Computed values

| compound | space group | case | functional | result |
|---|---|---|---|---|
| zinc-blende InP | F-43m | interstitial Cu | HSE06 | distance between Cu and its nearest neighbor P in the +1 charge state 2.38 Å |
| zinc-blende BP | - | Cu at the B position | DD-RSH-CAM | distance between Cu and its nearest neighbor P in the +1 charge state 2.14 Å; Cu dopant offset from the lattice site at q = +1 0.10 Å; distance between Cu and its nearest neighbor P in the 0 charge state 2.12 Å; Cu dopant offset from the lattice site at q = 0 0.07 Å; distance between Cu and its nearest neighbor P in the -1 charge state 2.12 Å; Cu dopant offset from the lattice site at q = -1 0.06 Å |